First-principles data

Compound, Space group, experiment, Theory, Result
CsVTe₂, C2/m, -, r²SCAN+rVV10, mass density 4.77 g cm⁻³; E_coh per atom 3.49 eV/atom
BeAlON, P3̄m1, -, r2SCAN, mass density 3.55 g cm⁻³; E_compound − E_competing phases 140 meV atom⁻¹; E_coh per atom 5.92 eV/atom
HfBrCl, C2/m, -, r²SCAN+rVV10, mass density 6.97 g cm⁻³; E_compound − E_competing phases 85 meV atom⁻¹; E_coh per atom 4.71 eV/atom
bismuth telluride iodide, P3m1, density 6.91 g/cm³, r2SCAN, mass density 6.32 g cm⁻³; E_compound − E_competing phases -33 meV atom⁻¹; E_coh per atom 2.36 eV/atom
cobalt phosphosulphide, Pca2₁, "CoPS (pyrite-type derivative): density 5.08 g/cm³ (298 K, tetragonal, X-ray density)", r²SCAN+rVV10, mass density 5.18 g cm⁻³; E_compound − E_competing phases -104 meV atom⁻¹; E_coh per atom 4.52 eV/atom
MgPd₂, Immm, -, r2SCAN, mass density 8.48 g cm⁻³; E_coh per atom 3.82 eV/atom; D(EF) 0.33 per eV per atom
Ba₆Pb₂O, P4/mnc, -, r²SCAN+rVV10, mass density 5.95 g cm⁻³; E_coh per atom 3.57 eV/atom; D(EF) 0.364 per eV per atom
HgZrF₆, I4₁/amd, -, r2SCAN, mass density 6.45 g cm⁻³; E_compound − E_competing phases 67 meV atom⁻¹; E_coh per atom 4.51 eV/atom
Li₃Fe₅O₈, P1, -, r2SCAN, mass density 4.04 g cm⁻³; E_compound − E_competing phases 48 meV atom⁻¹; E_coh per atom 4.93 eV/atom
TlCuS, P4/nmm, -, r²SCAN+rVV10, mass density 8.11 g cm⁻³; E_compound − E_competing phases 19 meV atom⁻¹; E_coh per atom 3.52 eV/atom
Mn3Fe3SiP2, P-6, -, r2SCAN, mass density 6.72 g cm⁻³; E_compound − E_competing phases -18 meV atom⁻¹; E_coh per atom 4.40 eV/atom; D(EF) 0.24 per eV per atom
SrMgSiO₄, Pnma, -, r2SCAN, mass density 3.98 g cm⁻³; E_compound − E_competing phases 63 meV atom⁻¹; E_coh per atom 5.94 eV/atom
Li2EuYbSb2, Pmn21, -, r2SCAN, mass density 6.47 g cm⁻³; E_compound − E_competing phases 7 meV atom⁻¹; E_coh per atom 3.15 eV/atom; D(EF) 0.24 per eV per atom
nitrogen monoxide, P2₁/m, "NO (solid, P21/c): density 1.58 g/cm³ (corrected to 0 K)", r²SCAN+D4, mass density 1.71 g cm⁻³; E_compound − E_competing phases 453 meV atom⁻¹
ScMoO₄(IO₃), P1̄, -, r²SCAN+D4, mass density 4.20 g cm⁻³; E_compound − E_competing phases 32 meV atom⁻¹
CsInBr₃, P3̄m1, -, r²SCAN+rVV10, mass density 4.08 g cm⁻³; E_compound − E_competing phases 52 meV atom⁻¹; E_coh per atom 2.96 eV/atom
KCu₃I₄, I222, -, r²SCAN+rVV10, mass density 4.85 g cm⁻³; E_coh per atom 2.88 eV/atom
In₂VTe₄, P3̄m1, -, r²SCAN+rVV10, mass density 5.69 g cm⁻³; E_compound − E_competing phases -5 meV atom⁻¹; E_coh per atom 3.38 eV/atom
Hf₂ZrO₆, P6̄2m, -, r2SCAN, mass density 10.19 g cm⁻³; E_compound − E_competing phases 147 meV atom⁻¹; E_coh per atom 7.57 eV/atom
RbMn₄AsTe₃, Cmcm, -, r²SCAN+rVV10, mass density 4.50 g cm⁻³; E_compound − E_competing phases 34 meV atom⁻¹; E_coh per atom 3.47 eV/atom
Sr₁₁Os₄O₂₄, I4₁/a, -, r²SCAN+rVV10, mass density 6.48 g cm⁻³; E_compound − E_competing phases -30 meV atom⁻¹; E_coh per atom 5.64 eV/atom
Rb₂AgFeCl₆, I4/mmm, -, r²SCAN+U+rVV10, mass density 3.56 g cm⁻³; E_compound − E_competing phases -23 meV atom⁻¹
KNiAsO₄, R3̄, -, r²SCAN+rVV10, mass density 3.89 g cm⁻³; E_coh per atom 4.53 eV/atom
Ra₃MoO₆, P1̄, -, r2SCAN, mass density 8.18 g cm⁻³; E_compound − E_competing phases -1 meV atom⁻¹; E_coh per atom 5.38 eV/atom
PbThF₆, I4₁/a, -, r²SCAN+rVV10, mass density 7.22 g cm⁻³; E_compound − E_competing phases 166 meV atom⁻¹; E_coh per atom 5.44 eV/atom
Ce₂MgFe₂, P4/mbm, -, r2SCAN, mass density 6.24 g cm⁻³; E_compound − E_competing phases 187 meV atom⁻¹; E_coh per atom 3.63 eV/atom; D(EF) 1.12 per eV per atom
YScGe, R3m, -, r2SCAN, mass density 4.18 g cm⁻³; E_compound − E_competing phases 362 meV atom⁻¹; E_coh per atom 4.50 eV/atom; D(EF) 0.69 per eV per atom
MnAlO₂(OH)₂, Pm, -, r2SCAN, mass density 3.61 g cm⁻³; E_coh per atom 4.90 eV/atom
CaNiF₅, C2/c, -, r²SCAN+U, mass density 3.37 g cm⁻³; E_compound − E_competing phases -3 meV atom⁻¹
Sc3Ni7Si5, Fmm2, -, r2SCAN, mass density 5.59 g cm⁻³; E_compound − E_competing phases 83 meV atom⁻¹; E_coh per atom 5.24 eV/atom; D(EF) 0.73 per eV per atom
Li3TeS3Br, R3m, -, r2SCAN, mass density 2.83 g cm⁻³; E_compound − E_competing phases 31 meV atom⁻¹; E_coh per atom 3.15 eV/atom
Sr₁₂(O₂)₁₃, P1̄, -, r2SCAN, mass density 4.42 g cm⁻³; E_compound − E_competing phases 26 meV atom⁻¹; E_coh per atom 4.47 eV/atom